{"compound": "tetragonal Zn2AuRu", "space_group": "#123", "system": "neutral vacant gold site (Va_Au), 32-atom cell, from the pure elements", "method": "PET-MAD-S 1.6 (machine-learned potential)", "E_form [eV]": 1.19}
{"compound": "rhombohedral perovskite lanthanum cobaltite", "system": "neutral vacant lanthanum site (Va_La), 40-atom cell, from the pure elements", "method": "r2SCAN+rVV10", "remark": "doubtful: it includes the strain energy of another functional's geometry", "E_form [eV]": 11.18}